Calculated properties

Within r2SCAN on r2SCAN+rVV10 geometries, the reaction Ta-O + HF → Ta-F + H-O of one molecule with one Ta-O bond in glassy Ta2O5 (at the bond site of the lowest-energy saddle point identified) (remark: barely checked against measurements; a learned potential made the glass; probably about 0.2 eV too low, to judge by coupled cluster on molecules; the search is unsure in glasses with a metal; the molecule may have easier ways to react; the attacked bond doesn't fully break; includes the molecule's move from another atom, where it may react more easily) is found to have an activation energy relative to the molecule's lowest-energy state next to the bond of 0.02 eV.
Within HSE06 ΔSCF on r2SCAN geometries, an interstitial H atom complexed with Sn at a substitutional site (H_i–Sn_Si) in Si (charge -1, atom: Sn with 4 Si at 2.56 to 2.70 Å, part of the defect) (remark: such values missed their lab check, which had only other elements; one k-point can split like atoms by about 0.3 eV) is found to have a ΔEB(Sn 3d) relative to Sn_Si (q = 0) of -0.73 eV.
Within r2SCAN-D4//ωB97X-D3(BJ), gaseous AlEt3 (name: triethylaluminium) is found to have an adiabatic ionization energy (AIE) of 7.92 eV.
The Si primary knock-on atom (PKA) in SiGe in No. 216 (PKA bonded to 4 Ge, 144-atom supercell, T = 0 K, recoil about 3° off [100] and 53° from the direction to a bonded neighbor, impact parameter 1.8 Å with the Ge atom 4.2 Å ahead) was studied in r2SCAN molecular dynamics (remark: not checked against measurements), where its stored defect energy after relaxation (18.8 eV PKA) equals 7.78 eV and its stored defect energy after relaxation (20.6 eV PKA) equals 6.86 eV.
An O atom (neighbours Ga at 1.89 Å (which has 4 O), Ga at 1.91 Å (5 O), Zn at 2.14 Å (4 O), In at 2.29 Å (6 O)) in amorphous In-Ga-Zn oxide (In:Ga:Zn = 1:2:1) (defect-free, quenched sample 3, 1 eV broadening, energy scale calibrated to ZnO's measured peak) was studied in LAK with a full core hole on r2SCAN geometries (remark: such values missed their lab check; a learned potential made the glass), where its photon energy at which the O K-edge absorption cross section first reaches 0.25 Mb equals 532.77 eV, its O K-edge XAS centroid (528–548 eV) equals 538.69 eV, its energy position of peak 1 of 4 in the O K-edge X-ray absorption near-edge structure equals 534.8 eV, its hν at the 2nd of 4 O K-edge absorption maxima equals 538.7 eV, its O K-edge XAS peak energy E_peak (3rd of 4) equals 540.8 eV and its O K-edge NEXAFS peak position (4th of 4) equals 544.2 eV.
Within LAK on r2SCAN geometries, an O atom (bonded to 1 In and 4 Zn at 2.00 to 2.47 Å) in a-In-Zn-O (cation ratio In:Zn = 1:3) (pristine, quenched model 3) (remark: such values missed their lab check; a learned potential made the glass) is found to have a ¹⁷O QCC (C_Q) of 1.72 MHz.
the transition state of the gas-phase reaction Hf(CH3O)(MeCp)2(CH3) + cyclo[OSiH2OSiH2] → Hf(OSiH2OSiH2OCH3)(MeCp)2(CH3) (singlet path, step 2 of 2; second reactant: a molecular model of a siloxane ring of two Si; surface modeled: silica) was studied in ωB97X-D3(BJ), where its interatomic distance R(Hf-O) for the bond cleaved during the reaction equals 2.31 Å, its Mayer bond order for the hafnium–oxygen bond that undergoes cleavage in the reaction equals 0.31, its interatomic distance R(Si-O) for the bond cleaved during the reaction equals 1.84 Å, its Mayer bond order for the silicon–oxygen bond that undergoes cleavage in the reaction equals 0.68, its distance between the Hf and O atoms that become bonded in the reaction equals 2.15 Å and its Hf-O MBO (bond formed on reaction) equals 0.43.
Al-site Ta at the [1-10] symmetric tilt Σ3 (112) grain boundary in CsCl-type NiAl (0.80 nm² per solute atom) was studied in RPBE (remark: not checked against measurements), where its E_seg at the most stable segregation site, relative to a substitutional site in bulk NiAl (negative if bound) equals -0.06 eV.
An O atom (bonded to 1 Al at 1.84 Å and 2 Zr at 2.06 to 2.10 Å; 1.7 Å from the defect's centre; 1.3 Å into the amorphous ZrO2 from the interface) at an O vacancy (charge +2; 1.7 Å into the amorphous ZrO2 from the interface) in a stack of a-ZrO2/a-Al2O3 stack was studied in r2SCAN ΔSCF on HSE06 geometries (remark: atoms' shifts narrowly missed their lab check; one small model of the interface; includes a wider rearrangement of the stack), where its EB − ⟨EB⟩ for O 1s (average taken inside the amorphous ZrO2 without the defect) equals 0.87 eV.
Within DFT-r2SCAN, Ru in No. 194 (remark: not checked against measurements) is found to have a formation energy of an Ru Frenkel pair (isolated vacancy and interstitial) of 11.03 eV.
Within DFT-r2SCAN, an O atom (bonded to 3 In and 1 Ga; 3.47 Å from the defect) at interstitial H (charge -1; as H on metal; nearest metals In at 1.8 Å, In at 2.1 Å, In at 2.9 Å, In at 2.9 Å and In at 3.2 Å) in a-In–Ga–Zn–O with cation ratio In:Ga:Zn = 10:1:1 (remark: not checked against measurements; a learned potential made the glass; usually not the lowest form at this charge; without the cell's charged background, about 0.2 eV higher per unit of positive charge; with the core hole its sign may differ) is found to have an initial-state O 1s core-level shift (CLS) from the mean O binding energy in the defect-free film of 0.34 eV and an O 1s BE shift (initial state only, same atom, defective minus pristine) of 0.32 eV.
SrTiO3 in No. 221 (cubic perovskite lattice, sheared along [110] on the (001) plane, other strains unconstrained) was studied in RPBE (remark: in r2SCAN the structure is unstable, or nearly so, even before it's strained), where its shear stress (true) at 1.4% applied shear strain equals 1.48 GPa, its shear stress (true) at 3.5% applied shear strain equals 3.71 GPa, its shear stress (true) at 7% applied shear strain equals 7.43 GPa, its shear stress (true) at 10.5% applied shear strain equals 11.1 GPa, its shear stress (true) at 14% applied shear strain equals 14.8 GPa and its shear stress (true) at 17.5% applied shear strain equals 18.4 GPa.